{"formula": "H-adsorbed GaN(10-10) (θ = 18.3 H/nm², initially adsorbate-free surface)", "case": "lateral cell area of 0.99 nm²", "xc": "r2SCAN+rVV10", "remark": "a rebuilt layer, which a real surface needn't reach", "mean Bader charge of added H bonded to 1 N [e]": 0.38, "⟨d(H–N)⟩ for added H bonded to 1 N [angstrom]": 1.022}
{"formula": "initially clean Ru(10-10) after adsorption of 13.1 Cl atoms per nm²", "case": "lateral cell area of 0.92 nm²", "xc": "r2SCAN+rVV10", "remark": "a rebuilt layer, which a real surface needn't reach; r2SCAN+rVV10's magnetism here may be an artefact", "mean Bader charge of added Cl bonded to 3 Ru [e]": -0.41, "⟨d(Cl–Ru)⟩ for added Cl bonded to 3 Ru [angstrom]": 2.451}